First-principles data

With HSE06 on r2SCAN geometries, we obtain for a Zn atom (bonded to 4 O at 1.95 to 2.00 Å) in amorphous phase of InGaZnO$_{4}$ (3 K/ps quench) (quenched structure 4, no defects) (remark: such values missed their lab check; a learned potential made the glass) a quadrupole coupling C_Q of ⁶⁷Zn of 10.5 MHz.